First-principles data

formula  case  method  electric dipole moment [D]
gaseous Hf(NH2)2(NMe2)2  name: diamidobis(dimethylamido)hafnium  ωB97M-V without VV10//ωB97X-D3(BJ)  0.32